Compound & System & Theory & Minimum nonbonded Cl(ads)···B(surf) distance [Å] & Largest-magnitude change in Mo-Cl bond length on adsorption (signed) [Å] \\
\hline
MoCl5 adsorbed on a free monolayer of h-BN & coverage 0.74 per nm², intact & r²SCAN+rVV10 & 3.40 & 0.061 \\